DFT results

According to mBEEF, tetragonal Ag3 Ga4 Sr1 (P4/mmm) has an electronic DOS in a window of about ±0.4 eV centered on the Fermi energy of 0.383 states/eV per atom.

At the HSE06 level, a cadmium-for-magnesium substitution in tetragonal Ca2 Cu4 Mg1 (I4/mcm) (1 in 4) shows an electronic DOS in a window of about ±0.4 eV centered on the Fermi energy of 0.374 states/eV per atom.

At the r2SCAN level, C substituting for N (site 1 of 2) in Ti4GeN3 (P63/mmc) (16.7% C) shows an electronic DOS in a window of about ±0.4 eV centered on the Fermi energy of 0.405 states/eV per atom.

At the HISS level, Al substituting for B (next to 3 N) in B5N4As (Imm2) (1 in 25) (remark: doubtful: the cell isn't fully relaxed) shows an electronic DOS in a window of about ±0.4 eV centered on the Fermi energy of 0.001 states/eV per atom.

At the LDA level, trigonal Al3 Cu7 Ru2 (P3m1) shows an electronic DOS in a window of about ±0.4 eV centered on the Fermi energy of 0.502 states/eV per atom.

At the r2SCAN level, an antimony-for-yttrium substitution in cubic yttrium hexaboride (YB6) (Pm-3m) (1 in 8) shows an electronic DOS in a window of about ±0.4 eV centered on the Fermi energy of 0.189 states/eV per atom.

According to AM05, A15 V3Sn (Pm-3n) has an electronic DOS in a window of about ±0.4 eV centered on the Fermi energy of 1.392 states/eV per atom.

According to r2SCAN, an iodine-for-tellurium substitution in indium monotelluride-II (1 in 16) has an electronic DOS in a window of about ±0.4 eV centered on the Fermi energy of 0.450 states/eV per atom.

According to LDA, a neutral chromium-on-scandium antisite defect in cubic Cr4 Sc1 W1 (F-43m) (24-atom cell) has an electronic DOS in a window of about ±0.4 eV centered on the Fermi energy of 0.953 states/eV per atom, an electron spin polarization in an energy window around E_F of 10.07 %, a total magnetization of the cell of 2.943 μB and a highest spin magnetic moment among all atomic sites of 1.886 μB.

According to GAM, a neutral O vacancy (next to 2 Ti and 1 V) in Ti4VO8 (C2/m) (26-atom cell) has an electronic DOS in a window of about ±0.4 eV centered on the Fermi energy of 0.431 states/eV per atom, an electron spin polarization in an energy window around E_F of 12.69 %, a total magnetization of the cell of 4.677 μB and a highest spin magnetic moment among all atomic sites of 2.003 μB.

According to PBEsol, SrRh6Sb3As (P-6m2) has an electronic DOS in a window of about ±0.4 eV centered on the Fermi energy of 0.466 states/eV per atom.

According to MS-PBEl, a neutral platinum-site vacancy (next to 4 Al and 8 Pt) in tetragonal Al1 Mg1 Pt6 (P4/mmm) (32-atom cell) has an electronic DOS in a window of about ±0.4 eV centered on the Fermi energy of 0.662 states/eV per atom.